Computed values

Calculations on tetragonal LaHfPt₂Al [I4̄m2] with DFT-r2SCAN yield a hyperbolic bandwidth of 0.00 eV and an interband ε2 averaged over 800–2500 nm of 36.

With DFT-r2SCAN, we obtain for orthorhombic La₂Pd₄Al₃ [Cmce] a hyperbolic bandwidth of 0.00 eV and an interband ε2 averaged over 800–2500 nm of 44.